First-principles data

PET-OMAD-S (machine-learned potential) gives Ga3AlPSb3 (space group R3m) (+1% biaxial strain in the (0001) plane) a strain energy of 1.872 meV atom⁻¹ and a direction-averaged in-plane stress σip (positive for tension) of 1.104 GPa.